Simulation summary

Compound & Space group & System & Functional & net spin moment [μ_B/atom] \\
\hline
tetragonal Ga$_{3}$NbMn$_{4}$ & I4/mmm, no. 139 & - & SCAN & 1.51 \\
trigonal Pu$_{2}$O$_{3}$ & P$\bar{3}$m1, no. 164 & - & r2SCAN & 2.00 \\
tetragonal MnRbP & P4/nmm, no. 129 & - & PBEsol+SOC & 0.54 \\
cubic Ir$_{3}$Cr & Pm$\bar{3}$m, no. 221 & strained +2.25% in shear between [110] and [001] & PBEsol & 0.28 \\
tetragonal FeCuBa$_{2}$O$_{3}$S & P4/nmm, no. 129 & biaxial ε$_{∥}$ = -3.6%, (100) plane & PBEsol & 0.55 \\
tetragonal ordered ScCo$_{2}$Sn$_{0.5}$Ge$_{0.5}$ & P4/nmm, no. 129 & - & PBEsol & 0.26 \\
tetragonal WMoTiO$_{9}$ & P4mm, no. 99 & - & optB88-vdW+U & 0.00 \\
PdF2-type NiF$_{2}$ & Pa$\bar{3}$, no. 205 & - & BEEF-vdW & 0.67 \\